First-principles data

crystal & symmetry & case & theory & remark & result \\
\hline
amorphous In-Ga-Zn oxide (In:Ga:Zn = 2:2:1) & - & O atom (bonded to 1 In and 2 Ga; 2.16 Å from the defect) at interstitial H (charge -1; as a hydroxyl; nearest metals Ga at 2.4 Å, In at 2.6 Å, In at 2.7 Å, In at 3.2 Å and In at 3.2 Å) & LAK on r2SCAN geometries & such values missed their lab check; a learned potential made the glass; metals trap two of the electrons, and in HSE06 such forms are almost never as stable as charge +1; includes a lasting rearrangement of the glass & ¹⁷O C_Q 4.07 MHz \\
AlN & F-43m & Cd on Al's site at the intrinsic stacking fault on (111), charge -1, relative to its site in the bulk on the polar fault's lower-energy side & r2SCAN (VASP) & not checked against measurements; uncertain by about 0.02 eV from the potential step across the fault & relative energy of the site with local hexagonal stacking 0.3 Å from the fault midplane on the cation-face side 0.471 eV; relative energy of the site in a hexagonally stacked layer 2.2 Å from the fault centre towards the anion-terminated face 0.128 eV; site energy at 2.8 Å from the fault center toward the cation face (cubic stacking) 0.570 eV; site energy at 4.7 Å from the fault center toward the anion face (cubic stacking) -0.035 eV; site energy at 12.3 Å from the fault center toward the anion face (cubic stacking) 0.001 eV \\
surface-fluorinated monoclinic HfO2(-111) (F areal density 18.3 nm⁻²) & - & recoil ejection of F from the surface, single recoil event of 8.674 eV, F knocked outward at 0° to the surface normal, starting 0.78 Å below the highest atom, 2 F-Hf bonds to the substrate, 1.31 nm² supercell at 0 K & r2SCAN molecular dynamics & - & maximum attractive force on the departing F atom 3.93 eV/Å; vertical distance risen by F at the point of strongest force 0.80 Å; zenith angle of the direction of travel as the ejected F clears the surface 14 degrees; kinetic energy of F parallel to the surface at the moment of escape 0.10 eV; kinetic energy of the substrate when F clears the surface 0.54 eV; maximum slab-atom displacement d_max as the F clears the surface 0.59 Å \\
zinc blende ZnO with Sr on 25% of the cation sites & - & stress-free, one quasi-random Zn36Sr12O48 cell & r2SCAN+rVV10 & - & ECN of Zn 4.0; average bond length of Zn 1.983 Å; ECN of Sr 4.1; average bond length of Sr 2.374 Å; ECN of O 3.4; average bond length of O 2.008 Å \\
C-type Dy2O3 & - & Sb incorporated on the Dy sublattice (Sb_Dy), Wyckoff 8a site with 6 O neighbours, mean distance 2.28 Å, under the most favourable growth conditions, Δμ_Sb = 0 eV and Δμ_Dy = -5.45 eV relative to the elemental phases & r2SCAN with HSE06 band edges & the guest's 4f shell is frozen; not checked against measurements & formation energy at the VBM for charge state +2 -5.00 eV; formation energy at the VBM for charge state +1 -1.46 eV; formation energy at the VBM for charge state 0 1.31 eV; formation energy at the VBM for charge state -1 6.07 eV; formation energy at the VBM for charge state -2 10.47 eV; energy of defect formation with the Fermi level at the gap centre 0.45 eV \\
acetic acid adsorbed on bare bixbyite In2O3(111) & - & coverage 0.56 per nm², reacted: split into C2H3O2 (on In) and H (on O), 1 O-H bond opened & r2SCAN+rVV10 & other products may be lower & adsorption energy with surface reaction, referenced to the gas-phase molecule (exothermic negative) -2.74 eV \\
O in the Σ = 5 (210) symmetric tilt boundary of fcc Rh, tilt axis [001] & - & at interstitial sites, 1.24 atoms nm⁻² of solute & PBEsol + Landauer transport & the same calculation in r2SCAN missed its lab check on pure metals' clean boundaries; may not be converged & solute contribution to the specific grain boundary resistance 0.021 fΩ m²; resistance–area product (RA) 0.338 fΩ m²; mean electron reflectivity 44.2 %; Landauer–Büttiker conductance per unit area 1.306 ×10¹⁵ S/m² \\
P6₃mc phase of GaN with 2.08% of its nitrogen atoms replaced by tellurium (9.2×10²⁰ cm⁻³) & - & neutral dopants arranged periodically, fixed undoped r2SCAN cell, without spin-orbit interaction & DFT-r2SCAN & not checked against measurements & electron–dopant scattering potential (rms matrix element × cell volume) for states 0.61 Å⁻¹ apart and 1.21 eV from the band edge 91 eV Å³ \\
amorphous SiOCN with 11% H (modelled as Si40O40N18C10H14) & - & one NH3 molecule & transition-state theory on r2SCAN+rVV10 & not checked against measurements; the glass is a bond-switching model; may hold only below about 10^1 Pa; uncertain by an order of magnitude or more; a real film may be far more permeable & median log10 gas permeability over 5 cells (mol·m⁻¹·s⁻¹·Pa⁻¹, dilute limit, 25 °C) -23.9 \\
phosphosilicate glass (PSG) with P:Si = 1:8 (Si32P4O74 model) & - & reaction P=O + NH3 → P(NH2)-OH of one molecule with one P=O bond, at one 1.45 Å bond picked for a low transition state and for a low product, with the attacked P bonded to 4 O, and the double bond's O to 1 P & transition-state theory on r2SCAN+rVV10 & not checked against measurements; the glass is a bond-switching model; other bonds change too; includes the molecule's move from another atom, where it may react more easily; no tunnelling or back reaction & log10 of the pre-exponential factor in s⁻¹ at 25 °C, including the zero-point contribution 15.9; intrinsic rate constant at 400 °C with the molecule in place at the bond (log10 of the value in s⁻¹) -0.4; log10 of the pre-exponential factor in s⁻¹ at 400 °C, including the zero-point contribution 14.6; intrinsic rate constant at 900 °C with the molecule in place at the bond (log10 of the value in s⁻¹) 5.6; log10 of the pre-exponential factor in s⁻¹ at 900 °C, including the zero-point contribution 14.2 \\
SiCl4 on chlorinated rutile TiO2(110) (2.6 terminal Cl and 2.6 bridging Cl per nm²) & - & non-dissociative adsorption, θ = 0.87 nm⁻² & RPBE-D3//r2SCAN+rVV10 & not checked against measurements; depends on the slab's thickness & binding energy to the surface (negative if bound) -0.46 eV \\
amorphous In-Ga-Zn oxide (In:Ga:Zn = 2:3:1) & - & In atom (bonded to 6 O; 3.79 Å from the defect) at an O vacancy holding one H (charge +1; as H on metal; the missing O was bonded to 1 In and 2 Ga; nearest metals Ga at 1.8 Å, In at 2.2 Å, Ga at 2.9 Å, Ga at 3.4 Å and Ga at 3.6 Å) & DFT-r2SCAN & such values missed their lab check, which had only other elements; a learned potential made the glass; includes a lasting rearrangement of the glass & indium-115 quadrupolar coupling C_Q -222 MHz; quadrupolar asymmetry 0.33 \\